DFT results

compound & space group & case & theory & remark & lg c$_d$ at thermal equilibrium, 400 °C, stoichiometric material, c$_d$ per lattice site & log₁₀ of the thermal-equilibrium defect concentration per lattice site at 400 °C for an 0.2 at.% Al excess & log₁₀ of the thermal-equilibrium defect concentration per lattice site at 400 °C for an 0.2 at.% Re excess \\
\hline
Re$_2$Al & I4/mmm & Al$_\text{Re}$ center & PBEsol + dilute-defect thermodynamics with r2SCAN vibrations & not checked against measurements & -10.1 & -2.7 & -17.6 \\